* titanium interfacial diffusion at the coincidence-lattice interface of Cu(111) against Si3N4(0001) in its β phase, matched at 9:1 surface cells, rotated by 0°, Si3N4 strained by -0.3% and -0.3%: RPBE (remark: the same calculation in r2SCAN missed its lab check; an idealized interface) migration barrier of the pair of substitutional Ti and a vacancy on Cu sites (along [-101]) 1.07 eV, migration barrier of the pair of substitutional Ti and a vacancy on Cu sites (along [1-21]) 1.07 eV